At the r²SCAN level, an O atom (bonded to 2 In, 1 Ga and 1 Zn; 3.71 Å from the defect) at interstitial H (charge +1; as a hydroxyl; nearest metals Ga at 2.5 Å, Ga at 2.6 Å, Ga at 2.6 Å, Zn at 2.7 Å and In at 2.8 Å) in a-InGaZnO (In:Ga:Zn = 2:3:1) (remark: such values missed their lab check; a learned potential made the glass) shows a C_Q (e²qQ/h) of ¹⁷O of 4.21 MHz and a quadrupolar asymmetry parameter η_Q of 0.73.